Computed values

crystal & system & method & remark & E_B(Sb 3d5/2) (adsorbate-free surface E_vac = 0, calibrated to one experimental line) [eV] \\
\hline
β-Si3N4(0001) with 6.0 NH2 and 6.0 NH per nm² & Sb atom (in C4H10O2Sb; bonded to 2 O, and to N of the surface) of the adsorbed product of the step N-H* + Sb(OEt)3 → N-Sb(OEt)2* + EtOH, coverage 0.67 per nm² & PBEsol ΔSCF on r²SCAN+rVV10 geometries & its lab check passed, but had no case like this; its calibration, in a metal, may not carry over; the product may have lower forms; less sure, as electrons probably drifted into a level that the hole pulls down & 533.98 \\
α-cristobalite SiO2(101) with 4.9 Q³ silanols/nm² & Sb atom (in C2H6O2Sb; bonded to 2 O, and to O of the surface) of the adsorbed product of the step O-Sb(OEt)2* + H2O → O-Sb(OH)(OEt)* + EtOH (earlier: Sb(OEt)3 binds at O-H and loses OEt as EtOH), at a coverage of 0.61/nm² & HSE06 ΔSCF on r²SCAN+rVV10 geometries & its lab check passed, but had no case like this; its calibration, in a metal, may not carry over; the product may have lower forms; less sure, as electrons probably drifted into a level that the hole pulls down & 536.95 \\